one He atom on free-standing monolayer h-BN with a triangular nine-atom hole (six B and three N) whose 9 rim atoms each carry one H (at the top of the permeation barrier) was studied in r2SCAN+rVV10, where its opening enlargement, mean lateral displacement of the nearest N atoms away from the guest equals 0.01 Å.